HLE17 run on monoclinic WO2F2 (space group #9), free-standing 2D crystal, thickness of 2 layers finished: ionization energy = 11.2 eV
r2SCAN run on tetragonal InLaOSe2 (space group #129), (101) face, 7.8 Å thick layer finished: ionization energy = 4.3 eV
r2SCAN run on tetragonal Zn4STe3 (space group #121), (100) face, 11.8 Å thick layer finished: ionization energy = 4.9 eV
HSE06 run on trigonal NiLaO6I (space group #149), (11-20) face, 7.8 Å thick layer finished: ionization energy = 6.7 eV
HISS run on BiSBr (space group P21/m), sheet, 3 layers finished: ionization energy = 7.3 eV
PBEsol run on rhombohedral AlGa4N2As3 (space group #160), (11-20) face, 3.7 Å thick layer finished: ionization energy = 5.5 eV
r2SCAN run on tetragonal Sc3BC3 (space group #123), (110) face, 4.7 Å thick layer finished: ionization energy = 3.5 eV
r2SCAN+D3(BJ) run on monoclinic NbRhO4 (space group #13), (001) face, 7.7 Å thick layer finished: ionization energy = 6.0 eV